Calculated properties

crystal, space group, case, theory, remark, result
bare Si0.5Ge0.5(100) slab with surface dimers buckled in a p(2 × 2) pattern, -, "C atom (bonded to 2 C and O) of intact adsorbed hexafluoroacetylacetone (enol), coverage 0.82 per nm²", PBEsol ΔSCF on r2SCAN+rVV10 geometries, "its lab check passed, but had no case like this; one random arrangement of the alloy; less sure, as electrons probably drifted into a level that the hole pulls down", "C 1s binding energy (referenced to the vacuum level of the adsorbate-free surface, calibrated to one measured line) 291.42 eV"
Hf2CoP, "P21/m, No. 11", "r2SCAN structure, axes b < a < c", HSE06 + Boltzmann transport with a constant mean free path, the same calculation in r2SCAN missed its lab check, "low-field ordinary Hall constant at 295 K, averaged over field directions (positive if hole-like) 0.471 ×10⁻¹⁰ m³/C"
"bare Ni(100) following sulfur adsorption, 12.5 × 10¹⁴ cm⁻² S added", -, "reaction S(g) → S(surface), 0.96 nm² cell", r2SCAN+rVV10, "this method missed its lab check; a rebuilt layer, which a real surface needn't reach; this coverage is unstable against its neighbours, or a lower structure was missed", mean ΔE_rxn from zero up to this coverage -4.96 eV
reaction Si(OH)(NH2)2(NHSiH3) + H2O2 → SiH3(NH2) + Si(OH)(NH2)2(OOH) in aqueous solution, -, "undissociated molecules at 1 mol/L in pure water, no explicit solvent", PBE0-D3(BJ)/SMD//B3LYP-D4, checked against only a few measurements, reaction free energy at 25 °C -17.9 kJ mol⁻¹
gas-phase dissociation Et2S2 → CH3CHSSCH2CH3 + H, -, parent molecule: diethyl disulfide, PBE0-D3(BJ)//ωB97X-D3(BJ), not checked against measurements, bond dissociation energy (BDE) at 0 K 3.80 eV
the gas-phase reaction MoI4 → MoI3 + I, -, -, a collision-limit estimate on ωB97M-V//PBE0-D3(BJ) with Lindemann falloff, "not checked against measurements; unsure, as CCSD(T) disagrees", "lg(k_upper / s⁻¹) at 300 °C, 100 Pa of N2 -2.7"
α-Al2O3, R-3c, "interstitial O next to interstitial O, charge 0, C2 symmetry, local vibrational mode: the 2nd highest of 4 found about its light atoms, shared by the defect's O and O", r²SCAN, the structure may be metastable in r2SCAN, KE(O)/KE(mode) for one of the defect's two O atoms 0.32; mode localization by kinetic energy fraction on the more strongly participating of 2 O neighbors 1.37 Å from the defect's O 0.30; fraction of the mode's kinetic energy on the other of the two defect O atoms 0.19; mode KE fraction on an O neighbour at 1.37 Å from the defect O (lower value of 2 such neighbours) 0.18; angle between the c axis and the displacement of one of the two O atoms in the defect 21 deg
anatase TiO2, -, Ag-on-Ti substitution (Ag_Ti), r²SCAN, this charge state isn't settled, "net atomic charge of Ag from Bader analysis, defect charge state +3 1.40 e"
amorphous 1:3:6 indium-gallium-zinc oxide, -, "H atom (of a hydroxyl; nearest O at 0.989 and 1.62 Å; its O has Zn at 1.99 Å (which has 5 O), Zn at 2.00 Å (5 O), Ga at 2.21 Å (5 O)) at interstitial H (charge -1; as a hydroxyl; nearest metals Zn at 2.4 Å, Zn at 2.4 Å, Zn at 2.6 Å, Ga at 2.7 Å and Ga at 2.8 Å)", LAK on r2SCAN geometries, "such values missed their lab check, which had only other elements; a learned potential made the glass; metals trap two of the electrons, and in HSE06 such forms are almost never as stable as charge +1; includes a lasting rearrangement of the glass", C_Q(²H) 0.210 MHz; ηQ 0.06
bare Mo(110), -, "MoO2Cl2 adsorbed on a full inhibitor layer of N,N-dimethylaniline (bound by PhNMe2 → C8H10N* + ½ H2; 2.0 per nm²), 1.54 nm² cell", transition-state theory on optB88-vdW//r2SCAN+rVV10, not checked against measurements; with estimated vibrations, Arrhenius parameter Ea of molecular desorption at 400 °C 2.63 eV; log10 of the first-order rate constant for molecular desorption in s⁻¹ at 250 °C -7.2; log10 of the first-order rate constant for molecular desorption in s⁻¹ at 400 °C -1.5; log10 of the first-order rate constant for molecular desorption in s⁻¹ at 550 °C 2.0
h-BN, "P63/mmc, No. 194", Ru-on-B substitution (Ru_B), r2SCAN+rVV10 with HSE06 band edges, a charge may not be stable, highest stable charge state 2 e; lowest value of q among the stable charge states -3 e
Cu, "Fm-3m, No. 225", "Zn-C pair (Zn on Cu's site and interstitial C), 108-site supercell, 3.14 Å apart, sharing 3 host neighbours, C beside 6 Cu", r²SCAN, -, shortest carbon-copper distance 1.90 Å
H interstitial in amorphous InGaZnO4, -, "charge -1, with H bonded to In at 1.89 Å, In at 1.98 Å, and 2.57 Å from the nearest O", r²SCAN, a learned potential made the glass; this method's wavenumbers just missed their lab check, wavenumber of the stiffest harmonic H mode 1342 cm⁻¹; net atomic charge of H from Bader analysis -0.41 e
Cd-substituted wurtzite ZnO (4.17% cation-site substitution), -, "stress-free, one quasi-random Zn46Cd2O48 cell", PBEsol, the same calculation in r2SCAN+rVV10 missed its lab check, "ordinary component of the high-frequency dielectric tensor, E ⊥ c 5.47; high-frequency relative permittivity ε∞ along c 5.50"
yttrium–tantalum neutral-atom pair in isolation, -, "lowest electronic state found, relative to the separate atoms", scalar-relativistic CCSD(T), not checked against measurements, interatomic potential energy U(r) at r = 0.4 Å 6598.1 eV; interatomic potential energy U(r) at r = 0.45 Å 4648.0 eV; interatomic potential energy U(r) at r = 0.5 Å 3298.4 eV; interatomic potential energy U(r) at r = 0.6 Å 1721.1 eV; interatomic potential energy U(r) at r = 0.7 Å 974.9 eV; interatomic potential energy U(r) at r = 0.8 Å 583.7 eV
"C-doped Pd(111) (one substitutional dopant, site 2.3 Å below the surface)", -, C relaxes off the site, RPBE on rescaled rev-vdW-DF2 geometries, the same calculation in rev-vdW-DF2 missed its lab check on pure metals, ΔE for host + CH4(g) → host with C in place of one Pd + 2 H2(g) + Pd(s) 2.41 eV; energy change on moving the impurity to this site from an equivalent site 4.5 Å below the surface -0.32 eV
Si, -, "vanadium interstitial, charge +2, 3 unpaired electrons, no free-carrier scattering, 1e20 defects/cm³", PBEsol (partly with r2SCAN force constants) + T-matrix and Boltzmann transport, the same calculation in r2SCAN missed its lab check on dopants that give free carriers; leaves out scattering by the defect's spin or reorientation, lattice thermal conductivity κL at 300 K with the defect modeled as a massless force-constant perturbation 101 W/m-K
monoclinic HfO2, -, "Ag interstitial (Ag_i), net spin 0 μB at charge +3 and 1 μB at charge +2", HISS, such values missed their lab check, luminescence band width at 0 K for capture of an electron by the defect with charge +3 0.65 eV
gas-phase reaction Hf(CH3O)(MeCp)2(CH3) + SiH3NHSiH3 → Hf(N(SiH3)2)(CH3O)(MeCp)(CH3) + MeCpH, -, second reactant: a molecular model of an imide bridge; surface modeled: silicon nitride; MeCpH: 1-methylcyclopentadiene, transition-state theory with Eckart tunneling on ωB97M-V//ωB97X-D3(BJ), not checked against measurements, log10 of the per-collision reaction probability at 100 °C in the high-pressure limit -23.1; log10 of the per-collision reaction probability at 200 °C in the high-pressure limit -19.8; log10 of the per-collision reaction probability at 300 °C in the high-pressure limit -17.6; log10 of the per-collision reaction probability at 400 °C in the high-pressure limit -16.0
wurtzite-structure AlN containing 16.7 at.% magnesium and 16.7 at.% zirconium relative to total cations, -, "(0001) film at +1% biaxial strain, one quasi-random Al32Mg8Zr8N48 cell", r²SCAN, not checked against measurements, piezoelectrically stiffened longitudinal sound velocity along the c axis 8.54 km/s
the first intermediate in the aqueous cleavage of the Si-N bond of Si(NH2)3-N(SiH3)2 (a cluster model of silicon nitride) by HF with acetic acid, -, "3 further explicit waters, etchant at 1 mol/L, its parts already together, associative path; at this point: adduct", ωB97M-V/SMD//B3LYP-D4, -, Wiberg bond order between the central Si and the leaving N 0.71; net atomic charge of the silicon centre from intrinsic atomic orbitals 1.76 e; IAO partial charge of the leaving nitrogen atom -1.32 e; Si-F Wiberg bond order (new bond) 0.47
the gas-phase dissociative electron attachment e⁻ + SnH2Ph → SnH2 + Ph⁻, -, -, B2GP-PLYP-D3(BJ)//ωB97X-D3(BJ), not checked against measurements, "Eth (thermochemical, 0 K) 1.17 eV"
a-In-Ga-Zn-O (In:Ga:Zn = 4:1:1) containing an F_i defect, -, "at a site where it rests at charge -1 as a fluoride ion, with F bonded to In at 2.20 Å, In at 2.26 Å, Fermi level at the conduction band minimum, against ½F2", HISS, a learned potential made the glass; not checked against measurements; one site in one model; includes a lasting rearrangement of the glass, energy of formation for charge state -1 -3.53 eV
in-layer Ti interstitial defect in free-standing ML 2H-WS2, -, -, rev-vdW-DF2, -, favoured charge state q for EF in the middle of the gap 0.00 e